Calculations on a single Au adatom on bare GaN(10-10) with transition-state theory on HSE06//r²SCAN+rVV10 with r²SCAN+rVV10's prefactor (remark: the same calculation in r2SCAN+rVV10 missed its lab check on barriers) yield a hopping rate per path in the second easiest direction at 25 °C of 58 s⁻¹, a hopping rate per path in the second easiest direction at 100 °C of 8700 s⁻¹, a hopping rate per path in the second easiest direction at 250 °C of 2.6e+06 s⁻¹ and a hopping rate per path in the second easiest direction at 400 °C of 6.2e+07 s⁻¹.
Calculations on Ru/Cu(110) (single adatom, 1.5% biaxial compression) with transition-state theory on r²SCAN+rVV10 (remark: not checked against measurements) yield a hopping rate per path in the second easiest direction at 25 °C of 2.4e-20 s⁻¹, a hopping rate per path in the second easiest direction at 100 °C of 7.4e-14 s⁻¹, a hopping rate per path in the second easiest direction at 250 °C of 1.9e-06 s⁻¹ and a hopping rate per path in the second easiest direction at 400 °C of 0.024 s⁻¹.